ordered KBaAs₀.₂₅P₀.₇₅ in P-43m by MACE-MPA-0 (machine-learned potential) -> energy of mixing from KBaP and KBaAs in the F-43m structure 1.225 meV/atom
HfMoSi in P-62m by r²SCAN (remark: doubtful) -> resistivity at 300 K 121.9 μΩ cm
NiWP2 in P63/mmc by HSE -> energy of formation -0.54 eV per atom
InAl₂P₂Sb in I-4m2, at 2 GPa by PET-OMat-S (machine-learned potential) -> volume 24.8 Å³ per atom
PtAuAg₂ in R3m by EAM (force field) (remark: without LO-TO splitting) -> top optical phonon 165 cm⁻¹
LuInS₂ in R3m by r²SCAN -> mean electron mass 0.45 electron masses
Cd2Hg2SeTe3 in P3m1 by r²SCAN -> energy of formation -0.38 eV per atom
ordered MgSiP₁.₅As₀.₅ in C2 by HSE (remark: doubtful: it includes the strain energy of another functional's geometry) -> energy of formation -0.47 eV per atom